First-principles data

RPBE//rev-vdW-DF2 gives the elementary step CHCHCHC(CH)CHC* + * → CCHCHC(CH)CHC* + H* on Rh(111) an activation energy (E$_{a}$) relative to the adsorbed reactant state of 0.49 eV.
LAK on r²SCAN geometries predicts that an In atom (bonded to 5 O at 2.06 to 2.22 Å) in amorphous In-Ga mixed oxide with a molar In-to-Ga ratio of 3:1 (quenched, defect-free, sample ID 3) (remark: such values missed their lab check, which had only other elements; a learned potential made the glass) has a ¹¹⁵In quadrupolar coupling constant C_Q of 183 MHz.
r²SCAN+rVV10 predicts that the reaction N-[C4H8O]* + Hf(NEtMe)4 → N-Hf(NEtMe)3* + [C4H8O]NEtMe* (Hf(NEtMe)4 = tetrakis(ethylmethylamido)hafnium) at a full inhibitor layer of butanal (bound by butanal → C4H8O*; 0.9 per nm²) on a-Si$_{3}$N$_{4}$ slab terminated by NH$_{2}$ (4.3 nm⁻²) and NH (4.3 nm⁻²) (1.16 nm² supercell) (remark: not checked against measurements; an unconfirmed saddle; crowded by its periodic images; its edge-sharing tetrahedra may be unusually reactive; one patch of a glass that a learned potential made; the slab has a lower form) has an activation barrier relative to the adsorbed state of 2.63 eV.
r²SCAN+rVV10 predicts that the reaction 1/2 F2(g) → F(surface) on initially bare Ir(111), after adsorbing 3.9 F per nm² (0.76 nm² cell) (remark: this method missed its lab check) has a ΔE$_{r}$ averaged over coverage from 0 to this value of -2.65 eV and an incremental reaction energy, averaged from 1.3 per nm² up to this coverage of -2.65 eV.
DFT-HSE06 gives H_i near the interfaces of the Hf$_{0.5}$Zr$_{0.5}$O$_{2}$/SiO$_{2}$/Si(001) stack (1.0 Å on the Si side of interface 1, the top Si(001) face under SiO$_{2}$, coordinated by 2 Si at charge +1 and by 1 Si at charge -1) (remark: one site in one model) a spin-only total magnetic moment of the supercell, charge state 0 of 1 μB, a nearest-neighbour distance of the H atom (H–Si), q = 0 of 1.553 angstrom, an IAO-based partial atomic charge on H at total charge 0 of -0.18 e and a highest Hirshfeld atomic spin density, on Si, q = 0 of 0.27 μB.
PBE0-D3(BJ)//ωB97X-D3(BJ) predicts that the electron-induced heterolytic cleavage MoBr2(CO)2 → MoBr(CO)2⁺ + Br⁻ in the gas phase (remark: not checked against measurements; a ground state's spin is unsure) has an E$_{th}$ (thermochemical, 0 K) of 8.05 eV.
DFT-r2SCAN gives an O atom (bonded to 2 In and 1 Zn at 1.91 to 2.07 Å) in low-density non-crystalline InGaZnO$_{4}$ (mass density 4.75 g/cm³) (quenched, defect-free, sample ID 4) (remark: such values missed their lab check; a learned potential made the glass; the sign means little, as η is near 1) a nuclear quadrupole coupling constant C_Q of ¹⁷O of 5.61 MHz and a quadrupolar asymmetry parameter η$_{Q}$ of 0.98.
LC-ωPBE-D3(BJ)/SMD//B3LYP-D4 with no outer waters gives the aqueous equilibrium [Ru(H2O)6]²⁺ + NH3 ⇌ [Ru(NH3)(H2O)5]²⁺ + H2O (remark: the same calculation in ωB97M-V/SMD missed its lab check; the method's mean absolute error on like measurements is 8.8 log units) a log₁₀ K$_{bind}$ (25 °C) of 10.8.
DFT-r2SCAN gives an interstitial Mg atom in a-SiOₓ (x = 1.5) (in charge state 0, mean value across supercells) (remark: not checked against measurements; the glass is a bond-switching model; charge or spin leaves the guest in some cells; an electronic state is unsure; a lower path may be missing) an E$_{m}$ for migration 10 Å away from the lowest-energy site of 2.60 eV.
r²SCAN on r²SCAN+rVV10 geometries predicts that a surface Al atom (bonded to 6 Ru and 4 Al, and to Al of the adsorbate; 0.1 Å below the adsorbate-free surface's top heavy atom) beside intact adsorbed AlMe3 on pristine RuAl(110) (surface coverage 1.00 nm⁻²) has an atoms-in-molecules (AIM) charge on Al in the ground state of 1.78 e and a final-state partial charge on Al from Bader analysis, including the charge of the core hole of 0.17 e.
ωB97M-V/SMD//B3LYP-D4 predicts that the aqueous cleavage of the Si-O bond of Si(OSiH3)2(SiH3)-OSiH3 (a cluster model of silicon's native oxide) by water (helped by H3PO4) (associative alternative to the lowest reaction path identified, at 1 M etchant with 3 more explicit waters) (remark: this method missed its lab check) has a Gibbs energy of activation at 25 °C taken as the largest increase from the reactants or any preceding minimum of 97.9 kJ mol⁻¹.
DFT-r2SCAN gives an H atom (neighbours In at 1.92 Å (which has 6 O), In at 1.93 Å (5 O); nearest O at 2.41 and 2.60 Å) at an O vacancy holding one H (charge -1; as H on metal; the missing O was bonded to 3 In; nearest metals In at 1.8 Å, In at 1.9 Å, In at 2.2 Å, In at 3.5 Å and In at 3.5 Å) in amorphous In$_{2}$O$_{3}$ (remark: such values missed their lab check, which had only other elements; a learned potential made the glass; it may ionize in a larger cell; metals trap two of the electrons, and in HSE06 such forms are almost never as stable as charge +1) a C_Q(²H) of 0.043 MHz and a quadrupolar asymmetry parameter η$_{Q}$ of 0.45.